Calculated properties

[r²SCAN+rVV10] Cu(111) (clean surface), reaction Ru(EtCp)2 → Ru(EtCp)* + EtCp* (Ru(EtCp)2 = bis(ethylcyclopentadienyl)ruthenium) at a full inhibitor layer of iodoethane (bound by EtI → C2H5* + I*; 2.7 per nm²), less one molecule per cell,, 1.48 nm² supercell (remark: an unconfirmed saddle; the inhibitors move aside, over an unknown barrier): reacting Ru-C distance at the transition state (shortest of 5) = 3.39 Å, reacting Ru-C distance at the transition state (longest of 5) = 4.31 Å, reacting Ru-Cu distance at the transition state = 2.52 Å, reacting C-Cu distance at the transition state = 2.05 Å
[r²SCAN+rVV10] bare C54-TiSi2(001) slab, reaction Ru(tmm)(CO)3 → Ru(tmm)(CO)2* + CO* (Ru(tmm)(CO)3 = tricarbonyl(trimethylenemethane)ruthenium) at a full inhibitor layer of pyridine (bound by pyridine → C5H4N* + H*; 3.8 per nm²), less one molecule per cell,, 1.57 nm² supercell (remark: the slab has a lower form): reacting Ru-C distance at the transition state = 2.22 Å, reacting Ru-Ti distance at the transition state = 3.02 Å, reacting C-Si distance at the transition state = 1.94 Å
[r²SCAN+rVV10] Ru(0001) (clean surface), reaction Ru(dmbd)(CO)3 → Ru(dmbd)(CO)2* + CO* (Ru(dmbd)(CO)3 = tricarbonyl(2,3-dimethylbutadiene)ruthenium) at a full inhibitor layer of 3-hexyne (bound by hexyne → C6H9* + ½ H2; 3.2 per nm²), 1.57 nm² supercell: reacting Ru-C distance at the transition state (shorter of two) = 2.94 Å, reacting Ru-C distance at the transition state (longer of two) = 3.17 Å
[r²SCAN+rVV10] Co(0001) (clean surface), reaction Ru(tmm)(CO)3 → Ru(tmm)(CO)2* + CO* (Ru(tmm)(CO)3 = tricarbonyl(trimethylenemethane)ruthenium) at a full inhibitor layer of aniline (bound by aniline → C6H6N* + ½ H2; 2.0 per nm²), 1.47 nm² supercell (remark: the inhibitors move aside, over an unknown barrier): reacting Ru-C distance at the transition state = 2.88 Å, reacting Ru-Co distance at the transition state = 2.54 Å, reacting C-Co distance at the transition state = 2.94 Å